cubic Th3P4-type N4Ti3, carriers: electrons
functional: full matrix elements in PBEsol, on HSE06's bands
μn computed using full matrix elements: 490 cm2/V·s

tetragonal AlBN2 in P-4m2, temperature: 300, grain: 20
functional: Boltzmann equation in r²SCAN
κl,avg (300 K, phonon BTE, r2SCAN): 92.61 W/(m K)
lowest principal lattice thermal conductivity at room temperature from the phonon Boltzmann equation with r2SCAN force constants: 76.68 W/(m K)
ratio of κL in the most conductive direction to that in the least conductive at room temperature (Boltzmann transport, r²SCAN): 1.31
average frequency-normalised phonon linewidth at room temperature (Boltzmann transport, r2SCAN): 0.54 %
off-diagonal fraction κOD/κL at room temperature (BTE, r2SCAN): 0.15 %
mean phonon thermal conductivity κph at room temperature and 20 nm grain size calculated with the r2SCAN functional: 23.6 W/(m K)

tetragonal intermetallic Cu2In3Al in P4/nmm
functional: r²SCAN, from the Fermi surface
mean free-carrier plasma frequency ωpl: 7.36 eV

monoclinic CrLiO6Te2 in P21, (10-1) slab
functional: r²SCAN+U
surface energy γ: 0.9 J/m2

CdZn2I6 in Pc
functional: r²SCAN+rVV10
volume per atom: 42 Å³/atom

MgCd3Se4 in P-43m
functional: strained cells' levels (r²SCAN, without spin-orbit coupling)
deformation potential E_def of the valence band: 1.1 eV

thortveitite-type Ge2O7Sc2
functional: r²SCAN+rVV10
net spin moment: 0.0 μ_B/atom

RbIrNbO6 in P2
functional: DFT (r2SCAN)
remark: the magnetic order is undecided
net spin moment: 0.2 μ_B/atom